DFT results

gas-phase reaction AsMeCl2 → AsCl2 + Me; PBE0-D3(BJ); bond-breaking enthalpy at 298 K: 258.3 kJ mol⁻¹; reaction entropy at a temperature of 298 K and a pressure of 1 bar: 157 J/(mol K)
the gas-phase reaction Bi(SiMe3)3 → Bi(SiMe3)2 + SiMe3; ωB97M-V//PBE0-D3(BJ) (remark: not checked against measurements); bond-breaking enthalpy at 298 K: 241.2 kJ mol⁻¹; G(products) − G(reactants) at 298 K and 1 bar: 181 kJ mol⁻¹; G(products) − G(reactants) at 500 K and 1 bar: 138 kJ mol⁻¹; G(products) − G(reactants) at 700 K and 1 bar: 96 kJ mol⁻¹
the gas-phase reaction CH3I → CH2I + H; ωB97M-V//PBE0-D3(BJ) in PySCF; bond-breaking enthalpy at 298 K: 423.1 kJ mol⁻¹
the gas-phase reaction WO2 → WO + O; ωB97M-V//PBE0-D3(BJ) (remark: not checked against measurements; unsure, as CCSD(T) disagrees; spin-contaminated; spin-orbit coupling is treated only roughly; a ground state's spin is unsure); bond-breaking enthalpy at 298 K: 632.4 kJ mol⁻¹; G(products) − G(reactants) at 298 K and 1 bar: 596 kJ mol⁻¹; G(products) − G(reactants) at 500 K and 1 bar: 571 kJ mol⁻¹; G(products) − G(reactants) at 700 K and 1 bar: 545 kJ mol⁻¹
gas-phase reaction Ti(MeCp)Br3 → Ti(MeCp)Br2 + Br; ωB97M-V//PBE0-D3(BJ) (remark: unsure, as CCSD(T) disagrees); bond-breaking enthalpy at 298 K: 256.6 kJ mol⁻¹; G(products) − G(reactants) at 298 K and 1 bar: 211 kJ mol⁻¹; G(products) − G(reactants) at 500 K and 1 bar: 181 kJ mol⁻¹; G(products) − G(reactants) at 700 K and 1 bar: 150 kJ mol⁻¹
gas-phase reaction ZnHCl → ZnH + Cl; r2SCAN-D4//PBE0-D3(BJ); bond-breaking enthalpy at 298 K: 452.1 kJ mol⁻¹
the gas-phase reaction SeMe(SMe) → SeMe + SMe; PBE0-D3(BJ) (remark: not checked against measurements); bond-breaking enthalpy at 298 K: 233.8 kJ mol⁻¹; reaction entropy at a temperature of 298 K and a pressure of 1 bar: 146 J/(mol K)
the gas-phase reaction Ti(NMe2)3(NC4H8) → Ti(NMe2)3 + NC4H8, NC4H8: pyrrolidino; r2SCAN-D4//PBE0-D3(BJ) (remark: not checked against measurements); bond-breaking enthalpy at 298 K: 317.0 kJ mol⁻¹
gas-phase reaction CrCp(CO)2(NO) → CrCp(CO)2 + NO; ωB97M-V//PBE0-D3(BJ) (remark: not checked against measurements; unsure, as CCSD(T) disagrees); bond-breaking enthalpy at 298 K: 206.5 kJ mol⁻¹; G(products) − G(reactants) at 298 K and 1 bar: 150 kJ mol⁻¹; G(products) − G(reactants) at 500 K and 1 bar: 111 kJ mol⁻¹; G(products) − G(reactants) at 700 K and 1 bar: 73 kJ mol⁻¹
the gas-phase reaction GeMe3(OtBu) → GeMe3 + OtBu; r2SCAN-D4//PBE0-D3(BJ) (remark: not checked against measurements); bond-breaking enthalpy at 298 K: 365.6 kJ mol⁻¹
the gas-phase reaction Y(Me-amd)3 → Y(Me-amd)2 + Me-amd, Me-amd: N,N'-dimethylacetamidinato; r2SCAN-D4//PBE0-D3(BJ) (remark: not checked against measurements); bond-breaking enthalpy at 298 K: 446.5 kJ mol⁻¹
gas-phase reaction Sn(NMe2)(OiPr)3 → Sn(NMe2)(OiPr)2 + OiPr; ωB97M(2)//PBE0-D3(BJ) (remark: not checked against measurements); bond-breaking enthalpy at 298 K: 325.4 kJ mol⁻¹
the gas-phase reaction WF5(NHMe) → WF5 + NHMe; ωB97M(2)//PBE0-D3(BJ) (remark: not checked against measurements); bond-breaking enthalpy at 298 K: 327.6 kJ mol⁻¹
gas-phase reaction SnH3(NHMe) → SnH3 + NHMe; r2SCAN-D4//PBE0-D3(BJ) (remark: not checked against measurements); bond-breaking enthalpy at 298 K: 250.0 kJ mol⁻¹
the gas-phase reaction GeH2 → GeH + H; CCSD(T)//PBE0-D3(BJ); bond-breaking enthalpy at 298 K: 288.0 kJ mol⁻¹
gas-phase reaction As(NMe2)3 → As(NMe2)2 + NMe2; r2SCAN-D4//PBE0-D3(BJ) (remark: not checked against measurements); bond-breaking enthalpy at 298 K: 212.7 kJ mol⁻¹
gas-phase reaction SiMe3 → SiMe2 + Me; PBE0-D3(BJ); bond-breaking enthalpy at 298 K: 281.7 kJ mol⁻¹; reaction entropy at a temperature of 298 K and a pressure of 1 bar: 160 J/(mol K)
gas-phase reaction TiCp(OEt)3 → TiCp(OEt)2 + OEt; r2SCAN-D4//PBE0-D3(BJ) (remark: not checked against measurements); bond-breaking enthalpy at 298 K: 355.7 kJ mol⁻¹
the gas-phase reaction Mo(OH)6 → Mo(OH)5 + OH; ωB97M(2)//PBE0-D3(BJ) (remark: not checked against measurements); bond-breaking enthalpy at 298 K: 226.0 kJ mol⁻¹
gas-phase reaction InCl2(NEt2) → InCl2 + NEt2; ωB97M(2)//PBE0-D3(BJ) (remark: not checked against measurements); bond-breaking enthalpy at 298 K: 241.1 kJ mol⁻¹
the gas-phase reaction Mo(CO)5(py) → Mo(CO)4(py) + CO, py: pyridine; ωB97M(2)//PBE0-D3(BJ) (remark: this method missed its lab check); bond-breaking enthalpy at 298 K: 153.9 kJ mol⁻¹
gas-phase reaction AlCl2(NHiPr) → AlCl2 + NHiPr; r2SCAN-D4//PBE0-D3(BJ) (remark: not checked against measurements); bond-breaking enthalpy at 298 K: 393.7 kJ mol⁻¹
gas-phase reaction CrCl3 → CrCl2 + Cl; PBE0-D3(BJ); bond-breaking enthalpy at 298 K: 288.3 kJ mol⁻¹; reaction entropy at a temperature of 298 K and a pressure of 1 bar: 131 J/(mol K)
gas-phase reaction Zn(EtCp)2 → Zn(EtCp) + EtCp; PBE0-D3(BJ) (remark: not checked against measurements); bond-breaking enthalpy at 298 K: 237.9 kJ mol⁻¹; reaction entropy at a temperature of 298 K and a pressure of 1 bar: 199 J/(mol K)
gas-phase reaction ZrF(OMe)3 → Zr(OMe)3 + F; ωB97M-V//PBE0-D3(BJ) (remark: not checked against measurements); bond-breaking enthalpy at 298 K: 648.1 kJ mol⁻¹; G(products) − G(reactants) at 298 K and 1 bar: 603 kJ mol⁻¹; G(products) − G(reactants) at 500 K and 1 bar: 571 kJ mol⁻¹; G(products) − G(reactants) at 700 K and 1 bar: 539 kJ mol⁻¹
the gas-phase reaction SePh2 → SePh + Ph; PBE0-D3(BJ) (remark: not checked against measurements); bond-breaking enthalpy at 298 K: 300.1 kJ mol⁻¹; reaction entropy at a temperature of 298 K and a pressure of 1 bar: 177 J/(mol K)
gas-phase reaction AlCl(NMe2)2 → AlCl(NMe2) + NMe2; CCSD(T)//PBE0-D3(BJ) (remark: not checked against measurements); bond-breaking enthalpy at 298 K: 384.5 kJ mol⁻¹
gas-phase reaction AlMe2(NEtMe) → AlMe(NEtMe) + Me; CCSD(T)//PBE0-D3(BJ) (remark: not checked against measurements); bond-breaking enthalpy at 298 K: 347.2 kJ mol⁻¹
gas-phase reaction TiCl3(OiPr) → TiCl3 + OiPr; ωB97M(2)//PBE0-D3(BJ) (remark: not checked against measurements); bond-breaking enthalpy at 298 K: 417.3 kJ mol⁻¹
gas-phase reaction TeMe(vinyl) → TeMe + vinyl; r2SCAN-D4//PBE0-D3(BJ) (remark: not checked against measurements; spin-orbit coupling is treated only roughly); bond-breaking enthalpy at 298 K: 243.5 kJ mol⁻¹
gas-phase reaction GeF2(OH)2 → GeF2(OH) + OH; ωB97M-V//PBE0-D3(BJ) (remark: not checked against measurements); bond-breaking enthalpy at 298 K: 428.4 kJ mol⁻¹; G(products) − G(reactants) at 298 K and 1 bar: 380 kJ mol⁻¹; G(products) − G(reactants) at 500 K and 1 bar: 347 kJ mol⁻¹; G(products) − G(reactants) at 700 K and 1 bar: 314 kJ mol⁻¹
gas-phase reaction BiCl2(OH) → BiCl2 + OH; r2SCAN-D4//PBE0-D3(BJ) (remark: not checked against measurements); bond-breaking enthalpy at 298 K: 300.9 kJ mol⁻¹